DFT results

Compound	Space group	System	Functional	Result
hexagonal Y2PtAs2(11-20) surface	No. 186	8.5 Å thick layer	PET-OMAD-S (machine-learned potential)	surface energy 1.31 J/m2
MgIn2CuAl3Ge2	Amm2	-	DFT-r2SCAN	volume 18.6 Å³/atom